crystal	symmetry	system	method	result	observed
beta-Pb3P2O8	R-3m	-	PBEsol	crystal density 7.768 g/cm3; average distance from each atom to its closest neighbor 1.755 Å; a 5.458 Å; cell parameter along the c axis 20.17 Å; d_avg (Pb site to first-shell neighbours) 2.717 Å	Pb3P2O8 (C2/c): density = 7.45 g/cm³
scandium(I) chloride	R-3m	-	r²SCAN+D3(BJ)	crystal density 2.878 g/cm3; average distance from each atom to its closest neighbor 2.572 Å; a 3.500 Å; cell parameter along the c axis 26.23 Å; mean bond length between the Sc site and its 3 nearest neighbours 2.572 Å	a = 3.473, c = 26.71 Å (single crystal, X-ray diffraction)
Ca3Pb	Pm-3m	(110) in-plane biaxial strain of +1%	r2SCAN	crystal density 4.157 g/cm3; average distance from each atom to its closest neighbor 3.559 Å; minimum first-shell coordination distance d_min of Ca 3.559 Å; maximum distance from Ca to its first-shell neighbors 3.604 Å; lattice strain Δd/d0 of the (110) planes -0.258 %	-
MgCa2Zn2O5	R3m	-	PBE	crystal density 3.607 g/cm3; average distance from each atom to its closest neighbor 2.040 Å; a 3.439 Å; cell parameter along the c axis 42.49 Å; mean bond length between the Ca site and its 4 nearest neighbours 2.204 Å	-